Mg2BO3F (R-3c) was studied in PET-OMat-S (machine-learned potential), where its C44 equals 7.03 GPa and its ν (Hill average) equals 0.375. Within MACE-MPA-0 (machine-learned potential), rhombohedral Pt₂RuAl₄ (R3m) is found to have a C44 of 50.05 GPa, a ν (Hill average) of 0.341, a longitudinal sound velocity v_l (polycrystalline) of 4.815 km s⁻¹, an aggregate shear-wave velocity V_S of 2.368 km s⁻¹ and a Debye temperature from elastic constants of 318.8 K. cubic CrFe₄Rh (F-43m) was studied in LDA (remark: doubtful), where its C44 equals 154.8 GPa, its largest on-site spin moment equals 1.546 μ_B, its MAE per atom (> 0 for easy axis) equals 0.000 meV per atom, its MCA energy density (+ easy axis, − easy plane) equals 0.000 MJ/m³, its atomic orbital magnetic moment (most magnetic element) equals 0.012 μ_B and its ν (Hill average) equals 0.261. Within MACE-MPA-0 (machine-learned potential), CdZn7Te8 (R3m) is found to have a C44 of 16.03 GPa, a ν (Hill average) of 0.313, a longitudinal sound velocity v_l (polycrystalline) of 3.582 km s⁻¹, an aggregate shear-wave velocity V_S of 1.868 km s⁻¹ and a Debye temperature from elastic constants of 198.7 K. tetragonal YFeIrSi₂ (I-4m2) was studied in MACE-MPA-0 (machine-learned potential), where its C44 equals 84.16 GPa, its ν (Hill average) equals 0.273, its longitudinal sound velocity v_l (polycrystalline) equals 5.729 km s⁻¹, its aggregate shear-wave velocity V_S equals 3.199 km s⁻¹ and its Debye temperature from elastic constants equals 421.6 K. Within MACE-MPA-0 (machine-learned potential), trigonal Pt₃CuAl₂ (P3m1) (in the unit cell of Ni₃CuAl₂) is found to have a C44 of 115.2 GPa, a ν (Hill average) of 0.368, a longitudinal sound velocity v_l (polycrystalline) of 6.313 km s⁻¹, an aggregate shear-wave velocity V_S of 2.884 km s⁻¹ and a Debye temperature from elastic constants of 420.7 K. Within PET-OMAD-S (machine-learned potential), tetragonal ordered Sr₀.₅Ca₀.₅CrO₄ (I-4m2) is found to have a C44 of 26.77 GPa, a ν (Hill average) of 0.337, a longitudinal sound velocity v_l (polycrystalline) of 5.405 km s⁻¹, an aggregate shear-wave velocity V_S of 2.680 km s⁻¹ and a Debye temperature from elastic constants of 368.3 K. Within r2SCAN, CuIn2BiSe2 (I-4m2) is found to have a C44 of 22.28 GPa, a ν (Hill average) of 0.338, a longitudinal sound velocity v_l (polycrystalline) of 3.404 km s⁻¹, an aggregate shear-wave velocity V_S of 1.684 km s⁻¹ and a Debye temperature from elastic constants of 183.5 K. cubic NiCuGaAl (F-43m) was studied in PBEsol, where its C44 equals 100.7 GPa and its ν (Hill average) equals 0.359. HfZrTi2Fe2Ru2 (P-4m2) was studied in SevenNet-l3i5 (machine-learned potential), where its C44 equals 30.97 GPa, its ν (Hill average) equals 0.413, its longitudinal sound velocity v_l (polycrystalline) equals 5.046 km s⁻¹, its aggregate shear-wave velocity V_S equals 1.938 km s⁻¹ and its Debye temperature from elastic constants equals 263.0 K. Mn3Co3Pt2Ni2 (P4mm) was studied in MACE-MPA-0 (machine-learned potential), where its C44 equals 129.1 GPa, its ν (Hill average) equals 0.351, its longitudinal sound velocity v_l (polycrystalline) equals 4.687 km s⁻¹, its aggregate shear-wave velocity V_S equals 2.245 km s⁻¹ and its Debye temperature from elastic constants equals 323.5 K. Within r2SCAN, cubic MoMnFeGa (F-43m) is found to have a C44 of 138.2 GPa, a ν (Hill average) of 0.286, a longitudinal sound velocity v_l (polycrystalline) of 6.755 km s⁻¹, an aggregate shear-wave velocity V_S of 3.699 km s⁻¹ and a Debye temperature from elastic constants of 530.0 K. Within PET-OMat-S (machine-learned potential), rhombohedral HfTa₃O₆ (R-3) is found to have a C44 of 77.15 GPa, a ν (Hill average) of 0.296, a longitudinal sound velocity v_l (polycrystalline) of 4.833 km s⁻¹, an aggregate shear-wave velocity V_S of 2.602 km s⁻¹ and a Debye temperature from elastic constants of 357.3 K. rhombohedral Ru₃NiCo₃ (R3m) was studied in PET-OMat-S (machine-learned potential), where its C44 equals 108.6 GPa, its ν (Hill average) equals 0.260, its longitudinal sound velocity v_l (polycrystalline) equals 5.951 km s⁻¹, its aggregate shear-wave velocity V_S equals 3.389 km s⁻¹ and its Debye temperature from elastic constants equals 485.9 K. trigonal Ru₇Rh₂Ni (P3m1) was studied in MACE-MPA-0 (machine-learned potential), where its C44 equals 139.7 GPa, its ν (Hill average) equals 0.266, its longitudinal sound velocity v_l (polycrystalline) equals 6.751 km s⁻¹, its aggregate shear-wave velocity V_S equals 3.811 km s⁻¹ and its Debye temperature from elastic constants equals 527.9 K. Within MACE-MPA-0 (machine-learned potential), hexagonal Sc₃CoIn (P6₃/mmc) is found to have a C44 of 39.49 GPa, a ν (Hill average) of 0.271, a longitudinal sound velocity v_l (polycrystalline) of 4.639 km s⁻¹, an aggregate shear-wave velocity V_S of 2.601 km s⁻¹ and a Debye temperature from elastic constants of 313.1 K. FeNi5 (P-62m) was studied in SevenNet-0 (machine-learned potential), where its C44 equals 61.23 GPa, its ν (Hill average) equals 0.329, its longitudinal sound velocity v_l (polycrystalline) equals 5.536 km s⁻¹, its aggregate shear-wave velocity V_S equals 2.793 km s⁻¹ and its Debye temperature from elastic constants equals 421.1 K. rhombohedral Y₄CuAg₂In (R-3m) was studied in PET-MAD-S 1.6 (machine-learned potential), where its C44 equals 29.31 GPa, its ν (Hill average) equals 0.299, its longitudinal sound velocity v_l (polycrystalline) equals 3.953 km s⁻¹, its aggregate shear-wave velocity V_S equals 2.115 km s⁻¹ and its Debye temperature from elastic constants equals 244.6 K. Within PBEsol, hexagonal BaAg₂Ga₃ (P6/mmm) is found to have a C44 of 36.33 GPa, a ν (Hill average) of 0.290, a longitudinal sound velocity v_l (polycrystalline) of 3.813 km s⁻¹, an aggregate shear-wave velocity V_S of 2.074 km s⁻¹ and a Debye temperature from elastic constants of 250.6 K. Within SevenNet-0 (machine-learned potential), trigonal CaMgHg₂Al₂ (P-3m1) is found to have a C44 of 15.43 GPa, a ν (Hill average) of 0.344, a longitudinal sound velocity v_l (polycrystalline) of 3.254 km s⁻¹, an aggregate shear-wave velocity V_S of 1.586 km s⁻¹ and a Debye temperature from elastic constants of 188.4 K. rhombohedral Al₂W₅ (R-3m) was studied in EAM (force field), where its C44 equals 83.30 GPa, its ν (Hill average) equals 0.320, its longitudinal sound velocity v_l (polycrystalline) equals 5.004 km s⁻¹, its aggregate shear-wave velocity V_S equals 2.574 km s⁻¹ and its Debye temperature from elastic constants equals 337.2 K. rhombohedral UO₂Cl₂ (uranyl dichloride) (R-3m) was studied in SevenNet-l3i5+D3(BJ) (machine-learned potential), where its C44 equals 12.23 GPa and its ν (Hill average) equals 0.305. MnAl6Si2 (P-62m) was studied in MACE-MPA-0 (machine-learned potential), where its C44 equals 36.82 GPa, its ν (Hill average) equals 0.359, its longitudinal sound velocity v_l (polycrystalline) equals 6.017 km s⁻¹, its aggregate shear-wave velocity V_S equals 2.820 km s⁻¹ and its Debye temperature from elastic constants equals 383.4 K. Within PET-OMAD-S (machine-learned potential), hexagonal ZrCuAl (P-62m) is found to have a C44 of 90.86 GPa, a ν (Hill average) of 0.262, a longitudinal sound velocity v_l (polycrystalline) of 5.754 km s⁻¹, an aggregate shear-wave velocity V_S of 3.266 km s⁻¹ and a Debye temperature from elastic constants of 427.2 K. Within PET-MAD-S 1.6 (machine-learned potential), tetragonal Ti₆RuCu (I4/mmm) is found to have a C44 of 83.85 GPa, a ν (Hill average) of 0.303, a longitudinal sound velocity v_l (polycrystalline) of 5.548 km s⁻¹, an aggregate shear-wave velocity V_S of 2.947 km s⁻¹ and a Debye temperature from elastic constants of 390.9 K. hexagonal ZrRhGa (P-62m) was studied in SevenNet-l3i5 (machine-learned potential), where its C44 equals 27.25 GPa, its ν (Hill average) equals 0.428, its longitudinal sound velocity v_l (polycrystalline) equals 4.516 km s⁻¹, its aggregate shear-wave velocity V_S equals 1.606 km s⁻¹ and its Debye temperature from elastic constants equals 210.6 K. tetragonal Ta₈Ru₃Zn (P4/mmm) was studied in MACE-MPA-0 (machine-learned potential), where its C44 equals 87.90 GPa and its ν (Hill average) equals 0.380. tetragonal Sr₂NiH₄ (I4/mmm) was studied in SevenNet-l3i5+D3(BJ) (machine-learned potential), where its C44 equals 19.58 GPa, its ν (Hill average) equals 0.263, its longitudinal sound velocity v_l (polycrystalline) equals 3.742 km s⁻¹, its aggregate shear-wave velocity V_S equals 2.121 km s⁻¹ and its Debye temperature from elastic constants equals 292.9 K. Within MACE-MPA-0 (machine-learned potential), rhombohedral SrPbSSe (R3m) is found to have a C44 of 33.36 GPa, a ν (Hill average) of 0.252, a longitudinal sound velocity v_l (polycrystalline) of 3.642 km s⁻¹, an aggregate shear-wave velocity V_S of 2.097 km s⁻¹ and a Debye temperature from elastic constants of 225.1 K. Within PBEsol, tetragonal Ba₃ZnAs₂O (P4/mmm) is found to have a C44 of -0.88 GPa. tetragonal MnRh₅Au₂ (I4/mmm) was studied in MACE-MPA-0 (machine-learned potential) (remark: not the ground state), where its C44 equals 86.63 GPa, its ν (Hill average) equals 0.324, its longitudinal sound velocity v_l (polycrystalline) equals 4.610 km s⁻¹, its aggregate shear-wave velocity V_S equals 2.354 km s⁻¹ and its Debye temperature from elastic constants equals 318.6 K. trigonal BaBi₂O₆ (P-31m) was studied in MACE-MPA-0 (machine-learned potential), where its C44 equals 21.18 GPa, its ν (Hill average) equals 0.323, its longitudinal sound velocity v_l (polycrystalline) equals 3.818 km s⁻¹, its aggregate shear-wave velocity V_S equals 1.952 km s⁻¹ and its Debye temperature from elastic constants equals 245.9 K.